{"formula": "Rb2BiIO6", "sg": "Fm-3m", "xc": "DFT (PBEsol)", "polycrystalline longitudinal sound velocity [km/s]": 5.418, "transverse elastic wave velocity in the polycrystal [km/s]": 3.070, "Debye temperature from elastic wave velocities [K]": 411.2}
{"formula": "Ga2AlAsSb2", "sg": "I-4m2", "xc": "DFT (LDA)", "enthalpy of formation [eV/atom]": 0.02}
{"formula": "Pd5Hg", "sg": "Cmmm", "xc": "MS-PBEl", "density of states N(E) averaged over approximately E_F ± 0.2 eV [states/eV per atom]": 1.158}
{"formula": "SrZnOS", "sg": "P6_3mc", "xc": "hybrid DFT (HSE06)", "calculated E_gap [eV]": 3.82}
{"formula": "ZnSiN2", "sg": "R3m", "case": "-1.5% biaxial strain in the (10-10) plane, other dimensions held", "xc": "r2SCAN+D3(BJ)", "strain-induced change in total energy [meV/atom]": 7.534, "average in-plane stress (tensile positive) [GPa]": -7.759}
{"formula": "L12 Pt3Ni", "case": "+6.75% shear strain between [110] and [001]", "xc": "hybrid DFT (HSE06)", "remark": "doubtful: the cells may be in different spin or electronic states, so their differences needn't come from the stated change", "strain-induced change in total energy [meV/atom]": -103.9}
{"formula": "Sr2Hf3O8", "sg": "C2/m", "xc": "MACE-MPA-0 (machine-learned potential)", "enthalpy of formation [eV/atom]": -3.56}
{"formula": "BeZn3Te4", "sg": "P-43m", "xc": "DFT (r2SCAN)", "enthalpy of mixing ΔH_mix from the F-43m end members ZnTe and BeTe [meV/atom]": 12.33}
{"formula": "Nb2S", "sg": "P4/nmm", "xc": "HSE06+D3(BJ)", "remark": "without LO-TO splitting", "highest Γ-point phonon frequency [cm-1]": 340}
{"formula": "OsB", "sg": "Immm", "xc": "hybrid DFT (HSE06)", "density of states N(E) averaged over approximately E_F ± 0.2 eV [states/eV per atom]": 0.171, "Fermi-surface average of v_F [10⁵ m/s]": 10.06}
{"formula": "Ta2CoIr3", "sg": "R-3m", "xc": "SevenNet-0 (machine-learned potential)", "elastic stiffness constant C44 [GPa]": 56.63, "ν_VRH": 0.400, "polycrystalline longitudinal sound velocity [km/s]": 4.443, "transverse elastic wave velocity in the polycrystal [km/s]": 1.818, "Debye temperature from elastic wave velocities [K]": 248.4}
{"formula": "TlInSeBr6", "sg": "I-4", "xc": "DFT (r2SCAN)", "average volume per atom [Å³ per atom]": 31.6}